First-principles data

fluorinated monoclinic HfO2(-111) at a coverage of 18.3 F nm⁻², recoil ejection of O from the surface, kick 50° from the outward normal at a random open azimuth to the O atom, which has 3 O-Hf bonds to the surface and lies 1.84 Å below the highest atom, 1.31 nm² cell at 0 K, one trajectory after a recoil of 14.48 eV / r2SCAN molecular dynamics / magnetic moment within the O's atomic spheres (at 70.88 fs) 1.57 μB / magnetic moment within the O's atomic spheres (at 85.28 fs) 1.57 μB